1. OH-terminated m-HfO2(-111) (terminal OH: 2.3 nm⁻², bridging OH: 2.3 nm⁻²), surface Hf atom (bonded to 7 O; 1.6 Å below the adsorbate-free surface's top heavy atom) beside intact adsorbed SiH2(NMe2)2, coverage 0.76 per nm²: r2SCAN ΔSCF on r2SCAN+rVV10 geometries (remark: its lab check passed, but had no case like this; its calibration, in a metal, may not carry over; a bond of the surface opens; less sure for a transition metal in a compound) Hf 4f7/2 binding energy (referenced to the vacuum level of the adsorbate-free surface, calibrated to one measured line) 21.24 eV